Cl⁺ fragment ion production via e⁻ + TaClBr₂ → TaBr₂ + Cl⁺ + 2e⁻ in the gas phase by r2SCAN-D4//ωB97X-D3(BJ) (remark: not checked against measurements; a ground state's spin is unsure) → thermodynamic threshold energy at 0 K 17.85 eV